Calculated properties

With optB86b-vdW, we obtain for the (001) surface of CaTiF6 [Fm-3m] (16.5 Å film) an ionization potential (IP) of 9.49 eV. Calculations on In-site Zn in wolframite InNbO<sub>4</sub> (1 out of 4) with r²SCAN yield a net spin magnetisation per cell of 1 μB and a highest spin moment of any atom of 0.142 μB.